Calculated properties

PBEsol on r²SCAN+rVV10 geometries predicts that a free-standing HfO2 slab (parent phase: polar orthorhombic Pca21, orientation: (001), cation layers: 6) (polar c axis, 1×2 cell, 2 OH⁻ on the P+ face, 2 H⁺ on the P− face and 1 Si_Hf per 52 Å², Si in the P+ surface cation layer) (remark: not checked against measurements) has a dissolution energy of SiO2 (α-cristobalite) with formation of monoclinic HfO2 of -0.016 eV per Si.
PBEsol on r²SCAN+rVV10 geometries gives a freestanding ZrO2 membrane with (-111) faces and 6 cation layers, derived from the monoclinic P21/c polymorph (bare, doped with 1 Si for Zr per 44 Å² cell, dopants in the middle layers) (remark: not checked against measurements) a dissolution energy of SiO2 (α-cristobalite) with formation of monoclinic ZrO2 of 1.995 eV per Si and a vacuum-level step change abs(ΔE_vac(doped) − ΔE_vac(undoped)) of 0.40 eV.
r²SCAN+rVV10 predicts that a free-standing (001) film of 6 cation layers cut from polar orthorhombic (Pca21) Hf0.5Zr0.5O2 (polar axis c, Hf and Zr in alternate planes, 1×2 cell, with 2 × (OH⁻ added on the positive face and H⁺ added on the negative face), doped with 1 Si for Hf per 53 Å² cell, dopants in the middle layers) (remark: not checked against measurements; the doped film is only metastable) has a dissolution energy of SiO2 (α-cristobalite) with formation of monoclinic HfO2 of 1.292 eV per Si.